{"compound": "LiZrRhPb", "space_group": "F-43m", "method": "RPA@r2SCAN", "formation energy [eV per atom]": -0.59}
{"compound": "rhombohedral BaTl₂As₂", "space_group": "R3̄m", "method": "DFT (r2SCAN)", "formation energy [eV per atom]": -0.56}
{"compound": "tetragonal V₂Ga", "space_group": "I4/mmm", "method": "DFT (PBEsol)", "formation energy [eV per atom]": -0.23}
{"compound": "tetragonal Li₄Mg₂ZnCdAs₄", "space_group": "I4̄2m", "method": "MACE-MPA-0 (machine-learned potential)", "formation energy [eV per atom]": -0.61}
{"compound": "Sc2MoAl5", "space_group": "I4mm", "method": "hybrid DFT (HSE06)", "remark": "doubtful: it includes the strain energy of another functional's geometry", "formation energy [eV per atom]": -0.37}
{"compound": "La2PtPdP2", "space_group": "P-6m2", "method": "mBEEF", "formation energy [eV per atom]": -1.45}
{"compound": "tetragonal PbLaS₂F", "space_group": "P4/nmm", "method": "WC", "remark": "doubtful: it includes the strain energy of another functional's geometry", "formation energy [eV per atom]": -1.78}
{"compound": "rhombohedral Ga₅P₄Bi", "space_group": "R3m", "method": "r2SCAN+SOC", "formation energy [eV per atom]": -0.33}